Simulation summary

formula	space group	case	method	remark	relative change in mean atomic volume [%]
MoW₃Te₈	No. 187	arsenic incorporated on the tellurium sublattice (AsTe) (site 1 of 4), 12.5% As-doped	r²SCAN+rVV10	doubtful: the cells may differ in a second way, such as a distortion that only some of them made, so their differences needn't come from the stated change	-3.761
AlCuLi₆	No. 187	silver incorporated on the lithium sublattice (AgLi) (site 1 of 2), 16.7% Ag-doped	DFT (r2SCAN)	doubtful	-5.311